Calculated properties

Compound  Case  Functional  Born effective charge Z* of Ca (average) [e]  Born effective charge Z* of Zr (average) [e]  Born effective charge Z* of O (average) [e]
calcium-doped ZrO2 in the polar Pca2_1 phase, Ca on 3.12% of cation sites with compensating V_O on 1.56% of O sites  film orientation (111), +1% biaxial strain, Zr31CaO63 simulation cell, one quasi-random structure  r²SCAN+rVV10  2.54  5.34  -2.67